Simulation summary

| crystal | symmetry | system | functional | result | measured |
|---|---|---|---|---|---|
| orthorhombic LaLuAg$_{2}$Au$_{2}$ | Imm2 | - | DFT-r2SCAN | D$_{calc}$ 11.40 g/cm^3; atomisation energy per atom 4.02 eV atom⁻¹; density of states at the Fermi level 0.58 per eV per atom | - |
| rhombohedral KGaF$_{3}$ | R$\bar{3}$m | - | r²SCAN+rVV10 | D$_{calc}$ 3.45 g/cm^3; decomposition energy (negative if stable) 134 meV atom⁻¹; atomisation energy per atom 4.05 eV atom⁻¹ | - |
| tetragonal ordered Hg$_{0.5}$Cd$_{0.5}$Te | I$\bar{4}$2d | - | r²SCAN+rVV10 | D$_{calc}$ 6.81 g/cm^3; decomposition energy (negative if stable) 5 meV atom⁻¹; atomisation energy per atom 2.10 eV atom⁻¹ | - |
| trigonal Sn$_{2}$B$_{2}$O$_{3}$Te$_{2}$ | P3 | no spin | r²SCAN+rVV10 | D$_{calc}$ 4.56 g/cm^3; atomisation energy per atom 5.14 eV atom⁻¹ | - |
| orthorhombic Na$_{4}$(O$_{2}$)(OH)$_{2}$ | Cmce | - | r²SCAN+rVV10 | D$_{calc}$ 2.37 g/cm^3; decomposition energy (negative if stable) 24 meV atom⁻¹; atomisation energy per atom 3.41 eV atom⁻¹ | - |
| monoclinic Ni$_{7}$Ti$_{2}$O$_{11}$ | C2/m | - | r²SCAN+U | D$_{calc}$ 5.56 g/cm^3 | - |
| orthorhombic KTiF$_{4}$ | Cmcm | - | r²SCAN+U | D$_{calc}$ 2.85 g/cm^3; decomposition energy (negative if stable) -18 meV atom⁻¹ | - |
| Ni2VSe4 | C2/m | - | DFT-r2SCAN | D$_{calc}$ 6.39 g/cm^3; decomposition energy (negative if stable) 41 meV atom⁻¹; atomisation energy per atom 3.99 eV atom⁻¹; density of states at the Fermi level 0.35 per eV per atom | - |
| hexagonal LaZnGa | P6$_{3}$mc | - | DFT-PBE | D$_{calc}$ 6.47 g/cm^3; decomposition energy (negative if stable) -21 meV atom⁻¹; atomisation energy per atom 3.21 eV atom⁻¹; density of states at the Fermi level 0.12 per eV per atom | - |
| monoclinic Ni$_{5}$Co$_{3}$O$_{10}$ | Cm | - | r²SCAN+U | D$_{calc}$ 5.91 g/cm^3; decomposition energy (negative if stable) 78 meV atom⁻¹; density of states at the Fermi level 0.22 per eV per atom | - |
| O3-NaCoO$_{2}$ | - | - | DFT-r2SCAN | D$_{calc}$ 5.10 g/cm^3; decomposition energy (negative if stable) -52 meV atom⁻¹; atomisation energy per atom 4.46 eV atom⁻¹ | - |
| Eu2PBr2 | P-3m1 | - | DFT-r2SCAN | D$_{calc}$ 5.19 g/cm^3; decomposition energy (negative if stable) 27 meV atom⁻¹; atomisation energy per atom 3.99 eV atom⁻¹; density of states at the Fermi level 1.11 per eV per atom | - |
| inverse spinel NiAl$_{2}$O$_{4}$ | Imma | - | r²SCAN+rVV10 | D$_{calc}$ 4.55 g/cm^3; decomposition energy (negative if stable) 18 meV atom⁻¹; atomisation energy per atom 6.14 eV atom⁻¹ | NiAl2O4 (Fd-3m): density 4.45 g/cm³ (293 K) |
| NaTlMnO4 | P-3m1 | - | DFT-r2SCAN | D$_{calc}$ 5.55 g/cm^3; atomisation energy per atom 4.01 eV atom⁻¹; density of states at the Fermi level 0.46 per eV per atom | - |
| Na4CuMn5O10 | P-1 | - | DFT-r2SCAN | D$_{calc}$ 4.61 g/cm^3; decomposition energy (negative if stable) 49 meV atom⁻¹ | - |
| hexagonal YPdAs | P$\bar{6}$2m | - | DFT-r2SCAN | D$_{calc}$ 7.73 g/cm^3; decomposition energy (negative if stable) 13 meV atom⁻¹; atomisation energy per atom 4.99 eV atom⁻¹; density of states at the Fermi level 0.11 per eV per atom | - |